{"compound": "In₃GaO₆ (indium gallium oxide)", "space_group": "#146", "method": "DFT-PBEsol", "cell length a [angstrom]": 5.377, "length of lattice vector c [angstrom]": 14.18}
{"compound": "sapphire (alumina)", "system": "(10-11) facet, d_slab = 6.0 Å", "method": "DFT-PBE", "avg. NN distance rNN [angstrom]": 1.823, "extent of the slab's atomic coordinates along the surface normal [angstrom]": 4.178, "separation of the closest pair of atoms [angstrom]": 1.804}
{"compound": "HfZrS₂Se₂", "space_group": "#8", "system": "sheet, 2-layer slab", "method": "PBE+D3(BJ)", "E_vac − E_VBM [eV]": 5.73}
{"compound": "MgZn₃O₄ (magnesium zinc oxide)", "space_group": "#156", "system": "(11-20) facet, d_slab = 8.1 Å", "method": "SevenNet-l3i5 (machine-learned potential)", "surface energy σ [J/m2]": 1.00}
{"compound": "TiSSe", "space_group": "#156", "system": "sheet, 5-layer slab", "method": "PBE+D3(BJ)", "avg. NN distance rNN [angstrom]": 2.451, "thickness d from the bottommost to the topmost atom [angstrom]": 26.08, "mean interlayer spacing ⟨d⟩ [angstrom]": 5.770}
{"compound": "germanium dioxide (GeO₂)", "space_group": "#141", "system": "(001) facet, d_slab = 4.6 Å", "method": "RPBE", "remark": "doubtful: it includes the strain energy of another functional's geometry", "surface energy σ [J/m2]": 1.38}
{"compound": "2H-tungsten ditelluride", "space_group": "#194", "system": "sheet, 2-layer slab", "method": "DFT (LDA)", "remark": "doubtful", "conduction-band effective mass [mₑ]": 0.46}
{"compound": "Co2HfSi2", "space_group": "I4/mmm", "system": "(100) surface, 3.7 Å film", "method": "WC", "remark": "doubtful: it includes the strain energy of another functional's geometry", "surface energy σ [J/m2]": 2.69}
{"compound": "ScAl₂InN₄ (scandium aluminum indium nitride)", "space_group": "#47", "method": "DFT (LDA)", "remark": "doubtful", "reciprocal of the direction-averaged inverse hole effective mass [mₑ]": 0.507}
{"compound": "bismuth pentafluoride (BiF₅)", "space_group": "#87", "system": "neutral F monovacancy (1-fold site), 24-atom supercell, Bi-rich conditions", "method": "PBE+D3(BJ)", "energy of formation [eV]": -0.68}
{"compound": "scandium aluminate (ScAlO₃)", "space_group": "#161", "lab value": "ScAlO3 (perovskite, Pnma): density 4.28 g/cm³", "method": "DFT-PBEsol", "cell length a [angstrom]": 5.067, "length of lattice vector c [angstrom]": 13.17, "density [g/cm3]": 4.082, "avg. NN distance rNN [angstrom]": 1.913, "separation of the closest pair of atoms [angstrom]": 1.878}
{"compound": "TaMo", "system": "(010) film, about 14 Å thick ({110} on the underlying cubic axes), with Nb for the outermost Ta", "method": "BLYP", "density of states within about 0.2 eV of the Fermi energy [states/eV per atom]": 0.776}
{"compound": "Zr₃CN₂", "space_group": "#139", "system": "N-site Cl, 1 out of 10", "method": "DFT-PBEsol", "substitutional energy [eV]": 3.28}
{"compound": "(001) Zr₂TaC₂N surface", "space_group": "#139", "system": "d_slab = 6.8 Å", "method": "DFT-PBEsol", "surface energy σ [J/m2]": 1.80}
{"compound": "(110) zinc blende gallium nitride surface", "system": "d_slab = 6.4 Å", "lab value": "GaN (P63mc): ionisation energy 7.5 eV (p-type; sum of electron affinity and band gap)", "method": "PBEsol+D3", "E_vac − E_VBM [eV]": 5.88}
{"compound": "TiTaC (titanium tantalum carbide)", "space_group": "#160", "method": "DFT-PBEsol", "cell length a [angstrom]": 3.086, "length of lattice vector c [angstrom]": 14.48, "density [g/cm3]": 10.04, "avg. NN distance rNN [angstrom]": 2.119, "separation of the closest pair of atoms [angstrom]": 2.098}
{"compound": "(0001) hexagonal-diamond germanium surface", "system": "slab thickness 10.1 Å, H-passivated", "method": "DFT-PBEsol", "surface energy referenced to the bulk and molecular H₂ [J/m2]": 0.300}
{"compound": "InGaO₃ (indium gallium oxide)", "space_group": "#148", "system": "Ga-site Cd, 1 out of 8", "method": "DFT-PBE", "substitutional energy [eV]": 3.81}
{"compound": "titanium nitride (TiN)", "system": "(001) facet, d_slab = 10.6 Å", "method": "MEAM (force field)", "surface energy σ [J/m2]": 1.30}
{"compound": "scandium monogermanide (ScGe)", "space_group": "#63", "system": "(010) facet, d_slab = 5.1 Å", "method": "DFT (LDA)", "density of states within about 0.2 eV of the Fermi energy [states/eV per atom]": 0.855}
{"compound": "Al4P3As", "space_group": "Cm", "system": "neutral As interstitial, 48-atom cell, from the pure elements", "method": "WC", "remark": "doubtful: it includes the strain energy of another functional's geometry", "energy of formation [eV]": 3.58}
{"compound": "Ga₃Te₂Se", "space_group": "#8", "system": "sheet, 2-layer slab", "method": "PBEsol+D3(BJ)", "E_vac − E_VBM [eV]": 5.07}
{"compound": "wurtzite aluminum arsenide", "system": "As-site Sn, 1 out of 18", "method": "DFT (LDA)", "cell length a [angstrom]": 3.991, "length of lattice vector c [angstrom]": 6.616, "average of the 4 shortest interatomic distances from the doping site [angstrom]": 2.587, "lattice volume change on a per-atom basis [%]": 1.464}
{"compound": "SnSSe", "space_group": "#8", "system": "Se-site Sb (site 1 of 3), 1 out of 9", "method": "PBE+D3(BJ)", "cell length a [angstrom]": 13.38, "length of lattice vector b [angstrom]": 3.769, "length of lattice vector c [angstrom]": 8.674, "average of the 3 shortest interatomic distances from the doping site [angstrom]": 2.930, "lattice volume change on a per-atom basis [%]": -0.672}